DFT results

a-In–Ga–Zn–O with cation ratio In:Ga:Zn = 1:2:1, Ga atom (bonded to 5 O; 3.01 Å from the defect) at interstitial H (charge +1; as a hydroxyl; nearest metals In at 2.5 Å, Ga at 2.5 Å, In at 2.6 Å, Ga at 3.0 Å and Ga at 3.0 Å) by HSE06 on r²SCAN geometries (remark: such values missed their lab check; a learned potential made the glass; includes a lasting rearrangement of the glass) -> ⁷¹Ga quadrupolar coupling constant C_Q 9.7 MHz
amorphous InGaZnO4 of low density (4.75 g/cm³), Ga atom (bonded to 4 O; 3.15 Å from the defect) at interstitial H (charge -1; as H on metal; nearest metals Ga at 1.6 Å, In at 2.9 Å, Zn at 2.9 Å, In at 3.1 Å and Zn at 3.1 Å) by r2SCAN (remark: such values missed their lab check; a learned potential made the glass; the structure isn't a minimum in HSE06; usually not the lowest form at this charge; includes a lasting rearrangement of the glass) -> ⁷¹Ga quadrupolar coupling constant C_Q -19.9 MHz, asymmetry parameter η of the electric field gradient tensor 0.12
a-In–Ga–Zn–O with cation ratio In:Ga:Zn = 4:2:3, Ga atom (bonded to 4 O; 3.84 Å from the defect) at an O vacancy holding two H (charge +2; as one H on metal and a hydroxyl; the missing O was bonded to 2 In and 2 Ga; nearest metals Ga at 1.8 Å, Ga at 2.2 Å, In at 2.4 Å, In at 2.5 Å and Zn at 3.5 Å) by LAK on r²SCAN geometries (remark: such values missed their lab check; a learned potential made the glass) -> ⁷¹Ga quadrupolar coupling constant C_Q -10.3 MHz
amorphous In-Ga-Zn oxide (In:Ga:Zn = 1:1:2), Ga atom (bonded to 4 O; 3.90 Å from the defect) at interstitial H (charge -1; as H on metal; nearest metals Zn at 1.7 Å, In at 1.9 Å, Zn at 2.7 Å, Ga at 2.9 Å and Zn at 3.4 Å) by r2SCAN (remark: such values missed their lab check; a learned potential made the glass; usually not the lowest form at this charge; includes a lasting rearrangement of the glass) -> ⁷¹Ga quadrupolar coupling constant C_Q 14.7 MHz, asymmetry parameter η of the electric field gradient tensor 0.30